{"compound": "Bi₄MnS₇", "space_group": "C2/m, no. 12", "system": "(31-1) slab, S-terminated, with Bi beneath", "method": "r²SCAN", "S surface-atom displacement along the outward normal, referenced to the slab center [Å]": -0.05}